r²SCAN gives amorphous Zr₅₄Ni₄₆ (remark: a learned potential made the glass) a vibrational specific heat (harmonic, T = 500 K) of 0.321 J/g·K and a vibrational specific heat (harmonic, T = 600 K) of 0.323 J/g·K.
r²SCAN+rVV10 predicts that amorphous Ge31As19Se50 (remark: a learned potential made the glass) has a vibrational specific heat (harmonic, T = 500 K) of 0.321 J/g·K and a vibrational specific heat (harmonic, T = 600 K) of 0.323 J/g·K.
r²SCAN+rVV10 gives amorphous Hf₀.₈₇Lu₀.₁₃O₁.₁₅₆N₀.₅₁₉ (remark: a learned potential made the glass) a vibrational specific heat (harmonic, T = 100 K) of 0.111 J/g·K, a vibrational specific heat (harmonic, T = 150 K) of 0.160 J/g·K, a vibrational specific heat (harmonic, T = 200 K) of 0.199 J/g·K, a vibrational specific heat (harmonic, T = 250 K) of 0.228 J/g·K, a vibrational specific heat (harmonic, T = 300 K) of 0.250 J/g·K and a vibrational specific heat (harmonic, T = 400 K) of 0.278 J/g·K.
r²SCAN+rVV10 gives amorphous 58TiO₂-13.6Ta₂O₅-23.7GeO₂-4.7Nb₂O₅ (mol%) (remark: a learned potential made the glass) a vibrational specific heat (harmonic, T = 100 K) of 0.189 J/g·K, a vibrational specific heat (harmonic, T = 150 K) of 0.288 J/g·K, a vibrational specific heat (harmonic, T = 200 K) of 0.366 J/g·K, a vibrational specific heat (harmonic, T = 250 K) of 0.425 J/g·K, a vibrational specific heat (harmonic, T = 300 K) of 0.470 J/g·K and a vibrational specific heat (harmonic, T = 400 K) of 0.530 J/g·K.
r²SCAN+rVV10 gives amorphous 75.5Ta₂O₅-13.2Y₂O₃-11.3ZrO₂ (mol%) (remark: a learned potential made the glass) a vibrational specific heat (harmonic, T = 500 K) of 0.366 J/g·K and a vibrational specific heat (harmonic, T = 600 K) of 0.379 J/g·K.
r²SCAN+rVV10 predicts that amorphous 69.2HfO₂-20.9TiO₂-9.9Al₂O₃ (mol%) (remark: a learned potential made the glass) has a vibrational specific heat (harmonic, T = 100 K) of 0.131 J/g·K, a vibrational specific heat (harmonic, T = 150 K) of 0.202 J/g·K, a vibrational specific heat (harmonic, T = 200 K) of 0.261 J/g·K, a vibrational specific heat (harmonic, T = 250 K) of 0.305 J/g·K, a vibrational specific heat (harmonic, T = 300 K) of 0.338 J/g·K and a vibrational specific heat (harmonic, T = 400 K) of 0.382 J/g·K.
r²SCAN gives amorphous W₆₇Ni₃₃ (remark: a learned potential made the glass; some cells are partly ordered) a vibrational specific heat (harmonic, T = 500 K) of 0.172 J/g·K and a vibrational specific heat (harmonic, T = 600 K) of 0.173 J/g·K.
r²SCAN+rVV10 predicts that amorphous Ge₂₉Si₁₈Se₅₃ (remark: a learned potential made the glass) has a vibrational specific heat (harmonic, T = 100 K) of 0.228 J/g·K, a vibrational specific heat (harmonic, T = 150 K) of 0.279 J/g·K, a vibrational specific heat (harmonic, T = 200 K) of 0.309 J/g·K, a vibrational specific heat (harmonic, T = 250 K) of 0.326 J/g·K, a vibrational specific heat (harmonic, T = 300 K) of 0.337 J/g·K and a vibrational specific heat (harmonic, T = 400 K) of 0.349 J/g·K.